{"formula": "pristine W(110)", "case": "reaction [C6H6N]* + HfCp2Me2 → Me* + [C6H6N]Hf(C5H5)2Me* (HfCp2Me2 = bis(cyclopentadienyl)dimethylhafnium) at a full inhibitor layer of aniline (bound by aniline → C6H6N* + ½ H2; 2.7 per nm²), 1.48 nm² cell", "xc": "rev-vdW-DF2//r²SCAN+rVV10", "remark": "not checked against measurements; from a constrained structure, not a true saddle; its electronic state is in doubt", "ETS − EIS, with the adsorbed state as initial state (IS) [eV]": 0.20}
{"formula": "amorphous HfO2 with 6.7 OH per nm²", "case": "(cyclopentadienyl)tris(dimethylamido)hafnium adsorbed on a full inhibitor layer of 1,3-dimethylimidazol-2-ylidene (bound by IMe + H* → C5H9N2*; 0.8 per nm²), 1.19 nm² cell, gas at 10 Pa", "xc": "transition-state theory on optB88-vdW//r²SCAN+rVV10", "remark": "not checked against measurements; it binds more strongly between the inhibitors; one patch of a glass that a learned potential made; with estimated vibrations", "log10 of the equilibrium fractional coverage of the molecular (non-dissociated) precursor state at 250 °C, ignoring its reactions": -6.4}
{"formula": "clean TiN(100)", "case": "tricarbonyl(trimethylenemethane)ruthenium adsorbed on a full inhibitor layer of benzaldehyde (bound by benzaldehyde → benzaldehyde*; 2.2 per nm²), less one molecule per cell,, 1.78 nm² cell", "xc": "optB88-vdW//r²SCAN+rVV10", "remark": "not checked against measurements", "adsorption energy for molecular (undissociated) adsorption, negative if favorable [eV]": -1.05}
{"formula": "non-crystalline SiO₂ with 4.1 surface OH groups per square nanometer", "case": "reaction [C6H5O3P]H* + MoO2Cl2 → [C6H5O3P]MoO2Cl* + HCl at a full inhibitor layer of phenylphosphonic acid (bound by PhPO3H2 + OH* → PC6H6O3* + H2O; 3.4 per nm²), less one molecule per cell,, 1.45 nm² cell, gas at 10 Pa", "xc": "transition-state theory on ωB97M-V//r²SCAN+rVV10", "remark": "not checked against measurements; one patch of a glass that a learned potential made; the slab has a lower form; with estimated vibrations", "kB T² d ln k/dT for the reaction from the adsorbed state at 400 °C [eV]": 1.13, "log10 of the surface reaction rate constant relative to the adsorbed state, k in s⁻¹, T = 400 °C": 4.8, "log10 of the reaction probability per surface collision at 400 °C": -2.4}
{"formula": "bare Ru(0001)", "case": "reaction [C2H3O2]* + Ru(cymene)(chd) → [C2H3O2]Ru(cymene)* + chd (Ru(cymene)(chd) = (1,3-cyclohexadiene)(p-cymene)ruthenium) at a full inhibitor layer of acetic acid (bound by AcOH → C2H3O2* + ½ H2; 7.6 per nm²), 1.57 nm² cell, gas at 10 Pa", "xc": "transition-state theory on optB88-vdW//r²SCAN+rVV10", "remark": "not checked against measurements; a spectator ligand has slipped on or left its metal; from a constrained structure, not a true saddle; the constraint may raise the top; with estimated vibrations", "lg(r_net / s⁻¹) per site, competing pathways excluded, T = 150 °C": -29.5, "lg(r_net / s⁻¹) per site, competing pathways excluded, T = 250 °C": -23.7, "lg(r_net / s⁻¹) per site, competing pathways excluded, T = 350 °C": -20.0}
{"formula": "bare Cu(111)", "case": "tricarbonyl(trimethylenemethane)ruthenium adsorbed on a full inhibitor layer of imidazole (bound by imidazole → C3H3N2* + ½ H2; 6.1 per nm²), less one molecule per cell,, 1.48 nm² cell", "xc": "transition-state theory on optB88-vdW//r²SCAN+rVV10", "remark": "not checked against measurements; with estimated vibrations", "Arrhenius parameter Ea of molecular desorption at 250 °C [eV]": 0.61, "log10[k_des,mol (s⁻¹)] at 150 °C": 10.3, "log10[k_des,mol (s⁻¹)] at 250 °C": 11.7, "log10[k_des,mol (s⁻¹)] at 350 °C": 12.6}